- NaInAs in P-1: HSE06 computed band gap 0.67 eV
- Cu1 Ni3 in No. 25, substitutional Au impurity at the Ni site ($\mathrm{Au_{Ni}}$) (site 1 of 3), 1 out of 24: PET-OMat-S (machine-learned potential) substitution energy 0.31 eV
- Zn3SbI3 in Pm, neutral I vacancy (site 3 of 3), 28-atom cell: HSE06 computed widest gap near the Fermi level 1.831 eV, computed gap between filled and empty levels 0.000 eV
- Ir1 Pt2, (10$\bar{1}$0) thin film, approximately 12 Å thick, {211} in cubic notation, with silver replacing the outermost platinum: PBEsol computed band gap 0.00 eV
- C38-type MnAlGe, substitutional Sn impurity at the Ge site ($\mathrm{Sn_{Ge}}$), 25% Sn-doped: PBEsol density of states within about 0.4 eV of the Fermi level 0.550 states/eV per atom, spin polarisation near the Fermi level -39.80 %, net spin moment of the cell 6.633 μB, largest spin moment on one atom 1.723 μB
- beta-Nb$_{2}$C, substitutional Si impurity at the Nb site ($\mathrm{Si_{Nb}}$), 1 out of 18: r²SCAN lattice constant a 5.430 Å, lattice constant c 4.934 Å, mean distance from the doped site to its 3 nearest neighbours 2.310 Å, change in volume per atom -0.708 %
- Rh1 Te2 Y6 in No. 157, neutral Y-on-Te antisite ($\mathrm{Y_{Te}}$), vs. pure elements, 27 atoms/cell: r²SCAN formation energy 3.96 eV
- Al3 As1 P1 Sb1 in No. 1, neutral missing P atom ($\mathrm{v_{P}}$) (site 1 of 2), vs. pure elements, 48 atoms/cell: PET-OMat-S (machine-learned potential) formation energy 3.79 eV